First-principles data

monoclinic Zn3Cd2S5(1 0 0) [C2, no. 5], 4.4 Å thick layer / PBEsol+D3(BJ) / electron affinity χ 4.56 eV
monoclinic Ga3PAs2(0 1 0) [Cc, no. 9], 17.8 Å thick layer / rSCAN / electron affinity χ 4.12 eV